DFT results

compound  symmetry  theory  elastic Debye temperature θ_D [K]
Ti2MoSn  P4/mmm  GGA-PBEsol  377.0